With vdW-DF3-opt2, we obtain for the (100) face of AgCuGe$_{2}$La (space group I$\bar{4}$m2, no. 119) (6.4 Å slab) (remark: doubtful) a DOS within ~0.2 eV of E$_{F}$ of 0.540 states/eV per atom.
Calculations on the (100) face of MoPd$_{3}$ (space group I4/mmm, no. 139) (5.7 Å slab) with r2SCAN yield a DOS within ~0.2 eV of E$_{F}$ of 1.094 states/eV per atom.